Simulation summary

We ran r2SCAN+rVV10//rev-vdW-DF2 on SiBrCl* → SiCl* + Br* on the Si-terminated TaSi2(10-12) surface (remark: not checked against measurements) and found that its energy change of the surface reaction, each species adsorbed on its own is -0.91 eV. We ran HSE06 on r2SCAN geometries on a Ga atom (bonded to 4 O; 3.14 Å from the defect) at an O vacancy (charge +2; the missing O was bonded to 2 Ga and 1 Zn; nearest metals Zn at 2.7 Å, Ga at 2.7 Å, Ga at 3.1 Å, Zn at 3.7 Å and Ga at 3.8 Å) in amorphous Ga-Zn oxide (Ga:Zn = 1:1) (remark: such values missed their lab check; a learned potential made the glass) and found that its C_Q(⁷¹Ga) is 13.2 MHz. We ran PBEsol on (0001) cleavage through a layer of substitutional Al on Co sites in Co (P6_3/mmc, hexagonal) (1 Al per 4 primitive in-plane unit cells (planar density 4.78 × 10¹⁴ cm⁻²), electrically neutral cell, fracture plane between layers initially 1.98 Å apart) and found that its unrelaxed separation energy at an opening displacement of 2.2 Å is 4.489 J/m^2 and its decohesion energy for complete rigid separation is 4.819 J/m^2. When an O atom (bonded to 3 Hf at 1.97 to 2.27 Å; 3.6 Å into the amorphous HfO2 from the SiO2/HfO2 interface nearest the channel's lower face) in a stack of HfO2/SiO2 bilayer on (001)-oriented Si0.75Ge0.25 epitaxially strained to the Si lattice is calculated with HSE06 (remark: one small model of the interface; the alloy is an ordered stand-in), the ground-state intrinsic atomic orbital (IAO) charge on the oxygen atom is -0.74 e. We ran r2SCAN on r2SCAN+rVV10 geometries on Zr in place of Hf at the 180° domain wall on (010) in polar orthorhombic (Pca21) HfO2 (with the tetragonal pattern kept and the polar layers in register, at -1% biaxial strain across the polar axis, charge 0, defect at (0, 0, 0) of the non-polar parent's cell, one defect per 53 Å² of wall, wall moving with oxygen staying in its cation tetrahedron) (remark: not checked against measurements) and found that its domain-wall step barrier through the defect, easier direction is 0.184 eV, its activation energy for the domain wall to step through the defect (harder direction) is 0.221 eV, its largest overall uphill energy for the domain wall to get past the defect, easier of the two directions is 0.268 eV, its overall migration barrier of the domain wall past the defect in the harder direction is 0.271 eV and its domain-wall propagation barrier in the absence of the defect, at equal wall area is 0.235 eV. When In on Hf's site next to a vacancy of O in monoclinic HfO2 (P21/c) (charge -2, spin 1/2, on the O site with 3 Hf at a mean 2.08 Å, about C1 symmetry) is calculated with PBEsol on HSE06 geometries, the net spin magnetization summed over all Hf sites is 0.60 electrons, the net spin magnetization summed over all In sites is 0.05 electrons and the net spin magnetization summed over all O sites is 0.35 electrons. We ran r2SCAN on the H–H complex (H_i–H_i) in anatase TiO2 (I4_1/amd, tetragonal) (charge +2, C2h symmetry, local vibrational mode: the highest of 4, shared by the defect's H and H) and found that its ω_harm is 3574 cm⁻¹, its wavenumber ν̃ in the harmonic approximation for ²H on both H sites of the defect is 2599 cm⁻¹ and its ¹⁸O-labelled mode wavenumber in the harmonic approximation (label replacing one ¹⁶O at 0.98 Å from the H of the defect) is 3562 cm⁻¹. We ran r2SCAN on the Cu vacancy on Al-terminated C2/m CuAl(11-1) (lowest-energy (1×1) reconstruction found, cell with β = 125°) (remark: this method missed its lab check on pure metals' adatoms; a lower path may exist; another, rearranged cut of this plane is lower; this form of the face wouldn't be stable in equilibrium) and found that its hopping barrier along [1-10] is 1.55 eV and its migration barrier perpendicular to [1-10] is 1.74 eV. When the gas-phase reaction Si(OtBu)4 + H2O → Si(OH)(OtBu)3 + tBuOH is calculated with r2SCAN-D4//PBE0-D3(BJ) (remark: not checked against measurements), the molar enthalpy of reaction, Δ_rH_m, at 298 K is 6.3 kJ/mol. We ran a mean-field microkinetic model on r2SCAN+rVV10//rev-vdW-DF2 (worse than guessing on published processes) on thermal Ir ALD on Ir(111) using Ir(EtCp)(CO)2 followed by H2 (doses: 10 Pa for 2 s then 100 Pa for 10 s, with 5 s purges) (remark: this model missed its lab check; the precursor already loosens a ligand as it lands; the model has no sink for the precursor's carbon, so any that stays limits growth; no sign that the precursor is stable; near this end, may be a numerical spike) and found that its top of the ALD temperature window over a 50 to 400 °C sweep is 400 °C. We ran HSE06 on r2SCAN+rVV10 geometries on a 5-layer stack of BN in Ab Bc Ca Ab Ca stacking (site order: bottom to top, uppercase = anion) (remark: not checked against measurements) and found that its theoretical band gap is 5.38 eV. We ran r2SCAN on the N–Si complex (N_O–Si_Al) in α-Al2O3 (R-3c, rhombohedral) (q = 0) (remark: such values missed their lab check) and found that its initial-state shift in O 1s core-electron binding energy (ΔCEBE) from its perfect-crystal value, for a single atom 3.3 Å from the defect center is -0.19 eV and its initial-state shift in O 1s core-electron binding energy (ΔCEBE) from its perfect-crystal value, for a single atom 3.5 Å from the defect center is -0.19 eV. We ran r2SCAN+rVV10 on CO adsorbed on low-cristobalite SiO2(101) with a surface Si–CH3 density of 4.9 nm⁻² (adsorbed as the whole molecule, 0.61 per square nanometre) (remark: not checked against measurements; at best metastable, as a reacted form is lower in r2SCAN+rVV10) and found that its ΔE_ads (negative means binding) is -0.12 eV. We ran rev-vdW-DF2 on decomposition of adsorbed RuO(CH3)F3 to adsorbed RuOF3 and adsorbed CH3 on the Ru(0001) surface (remark: this method missed its lab check; further bonds break past the saddle) and found that its forward activation barrier from the adsorbed reactant is 0.53 eV. When the O interstitial in Al3Sc (Pm-3m, cubic) (P_H2O = P_H2 = 1 bar, solid solution only, compounds not considered) is calculated with r2SCAN (remark: not checked against measurements; beyond the dilute limit, so only a formal value), the log₁₀ solubility of O (O/host atomic ratio) at 100 °C is 8.4, the log₁₀ solubility of O (O/host atomic ratio) at 400 °C is 3.8 and the log₁₀ solubility of O (O/host atomic ratio) at 800 °C is 1.8. We ran r2SCAN on an O atom (bonded to 4 Zn; 2.61 Å from the defect) at an O vacancy holding one H (charge -1; as H on metal; the missing O was bonded to 2 In and 1 Ga; nearest metals Zn at 1.7 Å, In at 2.0 Å, In at 2.5 Å, Zn at 3.0 Å and Ga at 3.5 Å) in a-InGaZnO4 model prepared by cooling at 270 K/ps (remark: such values missed their lab check; a learned potential made the glass; it may ionize in a larger cell; metals trap two of the electrons, and in HSE06 such forms are almost never as stable as charge +1) and found that its ¹⁷O quadrupole coupling constant (C_Q) is -2.78 MHz and its asymmetry parameter η of the electric field gradient tensor is 0.46.